DFT results

the product complex of the gas-phase ligand exchange VCl4 + AlI3 → VCl3I + AlClI2, doublet; ωB97X-D3(BJ); V–Cl distance (bond broken in the reaction): 2.53 Å; MBO of the V–Cl bond that breaks in the reaction: 0.51; Al–I distance (bond broken in the reaction): 4.30 Å; MBO of the Al–I bond that breaks in the reaction: 0.00; r(V–I) for the bond made in the reaction: 2.45 Å; Mayer bond order (MBO) of the V–I bond created during the reaction: 1.43
homogeneous gas-phase protolytic reaction between VOCl3 and N2H4 producing VO(NH2NH)Cl2 and HCl; ωB97X-D3(BJ); reacting V-Cl bond length in reactant 1: 2.12 Å; Mayer bond order (MBO) of the reactive V–Cl bond in the first reactant: 1.12; net charge on the V atom in reactant 1 by Hirshfeld partitioning: 0.45 e; length of the hydrogen–nitrogen bond that reacts in the second reactant: 1.02 Å; Mayer bond index for the H-N bond that reacts in the second reactant: 0.99